With r2SCAN+rVV10, we obtain for Zr2Nb4In (P4/nmm) a bulk elastic modulus of 135 GPa.
With r2SCAN+rVV10, we obtain for NaMgPdAgSb2 (R3m) a bulk elastic modulus of 64 GPa.
With r²SCAN, we obtain for C49 HfSi2 (Cmcm) a bulk elastic modulus of 136 GPa.
With r²SCAN, we obtain for Sn4MoO11 (P-1) a bulk elastic modulus of 158 GPa.
With r²SCAN, we obtain for V3GaC2 (P63/mmc) a bulk elastic modulus of 216 GPa.
With r2SCAN+rVV10, we obtain for Hf(SeO3)2 (R-3) a bulk elastic modulus of 19 GPa.
Calculations on RaNiO3 (R-3m) with r²SCAN yield a bulk elastic modulus of 107 GPa.
Calculations on MnIrSi3 (Pbcn) with PBEsol yield a bulk elastic modulus of 216 GPa.
Calculations on Ba2CaZn2As2F4 (I4/mmm) with r²SCAN yield a bulk elastic modulus of 62 GPa.
Calculations on BiNbO4 (P-1) with r²SCAN yield a bulk elastic modulus of 88 GPa.
With r2SCAN+rVV10, we obtain for LiCuAsP3 (Pc) a bulk elastic modulus of 61 GPa.
Calculations on Hf4TiSn3O16 (Immm) with r²SCAN yield a bulk elastic modulus of 220 GPa.
Calculations on Cu3AsS3 (P213) with r²SCAN yield a bulk elastic modulus of 59 GPa.
With r2SCAN+rVV10, we obtain for TaOBr3 (C2/m) a bulk elastic modulus of 26 GPa.
Calculations on GaSbSe (Pnma) with r2SCAN+rVV10 yield a bulk elastic modulus of 34 GPa.
With r2SCAN+rVV10, we obtain for CsBaGaSnTe4 (P21/c) a bulk elastic modulus of 20 GPa.
With r²SCAN, we obtain for CsTiMoO4(AsO4) (P3) a bulk elastic modulus of 18 GPa.
With r2SCAN+U, we obtain for LiNiCr(PO4)2 (Pc) a bulk elastic modulus of 100 GPa.
With PBEsol, we obtain for Sr8Ni7H24 (Pm-3m) a bulk elastic modulus of 74 GPa.
Calculations on ErRu2Si2 (I4/mmm) with r²SCAN yield a bulk elastic modulus of 167 GPa.
Calculations on perovskite YTiO3 with r2SCAN+U yield a bulk elastic modulus of 188 GPa. As measured, it has a bulk modulus of 163 GPa (GdFeO3-type perovskite, isothermal, from high-pressure compression).
Calculations on Mg2NbO2F3 (Pmn21) with r²SCAN yield a bulk elastic modulus of 79 GPa.
Calculations on W3Si2O12 (Pbcn) with r2SCAN+U yield a bulk elastic modulus of 87 GPa.
Calculations on B3N3H2 (P21/m) with r2SCAN+rVV10 yield a bulk elastic modulus of 55 GPa.
With r²SCAN, we obtain for K3AuO (Pm-3m) a bulk elastic modulus of 22 GPa.
With r²SCAN, we obtain for Ta3SiO6 (R-3m) a bulk elastic modulus of 164 GPa.
Calculations on Ti3O4 (C2/m) with r2SCAN+U yield a bulk elastic modulus of 153 GPa.
With r2SCAN+rVV10, we obtain for CsRbInSb2 (Cmcm) a bulk elastic modulus of 15 GPa.
Calculations on CdIn2SnP4 (I-42m) with r2SCAN+rVV10 yield a bulk elastic modulus of 69 GPa.
Calculations on BaSr3Zn4Sn19 (R3m) with r2SCAN+rVV10 yield a bulk elastic modulus of 43 GPa.
Calculations on Bi4Nb20O13 (P4/mmm) with r²SCAN yield a bulk elastic modulus of 178 GPa.
Calculations on hcp Ti with r²SCAN yield a bulk elastic modulus of 118 GPa. In the lab, Ti (P63/mmc) shows a bulk modulus of 107.7 GPa (293 K).